Calculated properties

reaction RhCp(CO)2* → Rh(cyclo[CCHCHCHCH])(CO)2* + H* on Rh(211) precovered with 7.9 NH per nm², 1.78 nm² cell
functional: harmonic transition-state theory on r2SCAN+rVV10//rev-vdW-DF2
remark: the same calculation in rev-vdW-DF2 missed its lab check on clean surfaces' barriers; the barrier may be too low, as DFT didn't follow the whole path; DFT didn't follow the whole path; the saddle is mainly another motion than the bond's breaking; the slab's lower magnetic state isn't used; may be too fast, as any rise to the separated fragments isn't counted
log10 of the unblocked reaction probability per gas-surface encounter at 300 °C (no blocking by the layer): 0.0

crystalline SiO$_{2}$ in the α-cristobalite form, (101) face, with 4.9 F atoms/nm², ligand transfer F* + Sn(CH3)4 → CH3* + SnF(CH3)3, which hands CH3 to a top Si atom (originally bonded to 3 O and 1 F), 1.63 nm² cell
functional: ωB97M-V//r2SCAN+rVV10 with a CCSD(T) cluster correction
remark: not checked against measurements
adsorption energy E$_{ads}$ prior to reaction, with negative values for exothermic adsorption: -0.42 eV
reaction energy from the separated reactants to the separated products: 0.37 eV
energy of reaction from the isolated reactants to the adsorbed products, without desorption: -0.21 eV
energy to desorb the gaseous product: 0.58 eV

clean Ir(111), surface Ir atom (bonded to H and 9 Ir; level with the adsorbate-free surface's top heavy atom; one of 2 alike) beside the adsorbed product of the step C5H5* → C5H4* + H* (earlier: Cp is adsorbed alone), coverage 0.98 per nm²
functional: PBEsol ΔSCF on r2SCAN+rVV10 geometries
remark: its lab check passed, but had no case like this; the product may have lower forms
Ir 4f7/2 binding energy (referenced to the Fermi level, calibrated to one measured line): 60.31 eV
ΔE$_{B}$(Ir 4f7/2) relative to the substrate line: -0.50 eV

the reaction Ru(CH2CHCHCH2)(PhEt)* → Ru(PhEt)* + CH2CHCHCH2* on Ru(0001) precovered with 0.6 PhEt per nm², 1.59 nm² cell, PhEt: ethylbenzene
functional: harmonic transition-state theory on r2SCAN+rVV10//rev-vdW-DF2
remark: the same calculation in rev-vdW-DF2 missed its lab check on clean surfaces' barriers; a bond is so stretched that an adsorbate may be little more than its pieces; the barrier may be far too high, as the path may not begin at the reactant's lowest pose; DFT didn't follow the whole path; may be too fast, as any rise to the separated fragments isn't counted
base-10 logarithm of the forward reaction rate constant in s⁻¹ at 200 °C: 5.4
base-10 logarithm of the forward reaction rate constant in s⁻¹ at 300 °C: 6.7
base-10 logarithm of the forward reaction rate constant in s⁻¹ at 400 °C: 7.7

amorphous 1:3:6 indium-gallium-zinc oxide, Zn atom (bonded to 4 O; 3.93 Å from the defect) at interstitial H (charge -1; as H on metal; nearest metals Zn at 1.6 Å, Zn at 1.7 Å, Zn at 2.8 Å, Zn at 2.8 Å and Ga at 2.9 Å)
functional: HSE06 on r2SCAN geometries
remark: such values missed their lab check; a learned potential made the glass; usually not the lowest form at this charge; includes a lasting rearrangement of the glass
⁶⁷Zn NMR quadrupolar coupling parameter C_Q: 23.7 MHz

reaction Si3H8* → SiH3SiH2SiH2* + H* on Si-terminated IrSi(011) (axes b < a < c) precovered with 4.4 PF3 per nm², 1.57 nm² cell
functional: RPBE//rev-vdW-DF2
remark: the reactant is unbound in this method, so this means little
forward activation barrier from the adsorbed reactant: 1.97 eV

Si dangling bond (backed by two N and one O) near the interface of SiO2 on Si3N4, 0.7 Å into the amorphous Si3N4 from interface 2, total charge +1, reaction: Si-H → bare Si + H on a nearby anion
functional: r2SCAN + harmonic transition-state theory
remark: one path at one site in one model; the reactants have a lower arrangement; only H's modes are counted; no tunnelling; not checked against measurements
deuterium kinetic isotope effect (k$_{H}$/k$_{D}$) on the forward rate constant at 125 °C: 2.5
deuterium kinetic isotope effect (k$_{H}$/k$_{D}$) on the forward rate constant at 400 °C: 1.9

the gas-phase ligand exchange Ta(CH3O)5 + Al(CH3)3 → Ta(CH3O)4(CH3) + Al(CH3O)(CH3)2
functional: ωB97X-D3(BJ)
r(Ta–C) for the bond formed in the first product: 2.15 Å
Mayer bond index for the Ta-C bond formed in the first product: 1.08
q_Ta (Hirshfeld, product 1): 0.82 e
interatomic distance R(Al-O) of the newly created bond in the second product: 1.70 Å
Mayer's bond order for the new aluminum-oxygen bond in the second-listed product: 1.14
Al Hirshfeld charge (product 2): 0.62 e